Simulation summary

Formula  System  Method  Remark  Result
α-cristobalite SiO2(101) with 4.9 single silanols per nm²  etch step (*O)3Si(OH) + HF(g) + HF(g) → (*O)2SiF(OH) + *OH + HF(g) (HF breaking the Si-O back bond, with a second HF as the proton's relay), 1.63 nm² cell  transition-state theory on ωB97M-V//r²SCAN+rVV10 with a CCSD(T) cluster correction  r2SCAN+rVV10 missed its lab check on barriers  log10 of the rate constant of crossing the barrier in s⁻¹ (from the adsorbed state, 25 °C) -13.9; log10 of the rate constant of crossing the barrier in s⁻¹ (from the adsorbed state, 250 °C) -2.7; log10 of the rate constant of crossing the barrier in s⁻¹ (from the adsorbed state, 600 °C) 3.2
clean adatom-covered Si(111)-(2×2) surface  reaction Ge2H6(g) → GeH3* + GeH3* (dissociative adsorption; GeH3 goes to the Si rest atom and GeH3 to the Si adatom) at an adatom and the nearest rest atom (bare Si and bare Si), 1.54 nm² surface cell  transition-state theory on r²SCAN+rVV10  this method missed its lab check on barriers  log10 of the rate constant of crossing the barrier in s⁻¹ (from the adsorbed state, 800 °C) 9.6; log10 of the rate constant of crossing the barrier in s⁻¹ (from the adsorbed state, 1000 °C) 10.0
Cl-covered Ir(111) (3.9 Cl atoms per nm² on the terrace)  etch step *IrCl3 + *Cl → IrCl4(g) (the Ir is an adatom, and takes Cl from the terrace), 1.02 nm² surface cell  transition-state theory on RPBE//r²SCAN+rVV10  not checked against measurements; the products lie above the transition state  log10 of the rate constant of crossing the barrier in s⁻¹ (25 °C) 4.1; log10 of the rate constant of crossing the barrier in s⁻¹ (250 °C) 7.7; log10 of the rate constant of crossing the barrier in s⁻¹ (600 °C) 9.6
H-covered Si(001)-2×1, with one Sn atom just under the site  reaction H* + H* → H2(g) (recombinative desorption) at the two atoms of one dimer (Si-H and Si-H), 2.36 nm² cell  transition-state theory on RPBE//r²SCAN+rVV10  r2SCAN+rVV10 missed its lab check on barriers  log10 of the rate constant of crossing the barrier in s⁻¹ (400 °C) -4.4; log10 of the rate constant of crossing the barrier in s⁻¹ (600 °C) -0.3; log10 of the rate constant of crossing the barrier in s⁻¹ (800 °C) 2.3; log10 of the rate constant of crossing the barrier in s⁻¹ (1000 °C) 4.1